DFT results

r²SCAN predicts that diffusion of the pair of substitutional Cu and a vacancy on Si sites along the (112)[1-10] symmetric tilt grain boundary in C11b MoSi2 (remark: not checked against measurements) has a point-defect segregation energy from bulk MoSi₂ (negative if exothermic) of -2.05 eV.